First-principles data

Co3In2O8 [C2/m], (101) surface | r2SCAN meta-GGA | surface formation energy: 1.40 J/m²
Hg1 Mg1 S2 [P-4m2] | DD-RSH-CAM with spin-orbit coupling | computed bandgap difference (lowest direct − fundamental, DD-RSH-CAM): 0.00 eV
Ga1 Zn1 [Cmcm], H at an interstitial site (H_i) | r2SCAN meta-GGA | binding energy of a single interstitial H atom: -0.79 eV | relaxation volume of one H interstitial: 7.1 Å3 | change in total magnetic moment of the cell on adding one H atom: 0.00 μ_B
Se4 Sn1 Zr1 [P2/m] | r2SCAN meta-GGA | density: 5.27 g/cm^3 | signed distance to the hull of all other phases (positive above): 61 meV/atom | cohesion energy: 4.11 eV per atom
Hf15 O32 Ta1 [P1] | HSE06 hybrid DFT | computed energy band gap: 1.54 eV
O5 Ti2 V1 [C2/c] | r2SCAN+U+rVV10 | G: 86 GPa | E-modulus: 225 GPa
Al4 C2 S1 Se1 [Pc] | the study of doping limits (r2SCAN, against HSE06's band edges) | lowest Fermi level attainable by p-type doping, referenced to the VBM: 1.00 eV | n-type Fermi-level pinning position below the conduction band edge: 0.19 eV
Ag1 F8 O40 Ti8 Tl7 W8 [Cm] | r2SCANh | computed energy band gap: 3.96 eV